First-principles data

We ran ωB97M-V/SMD//B3LYP-D4 with no outer waters on [RuO(HO$_{2}$)(O$_{2}$)(OH)(H$_{2}$O)] in water (trigonal bipyramidal, triplet, ligand bound by 2 O, protonated at O; ligand, in any protonation state: peroxide) (remark: a ligand is largely a radical, so the oxidation state is only formal) and found that its intrinsic atomic orbital charge on the most positive H is 0.444 e and its spin population on Ru is 0.53.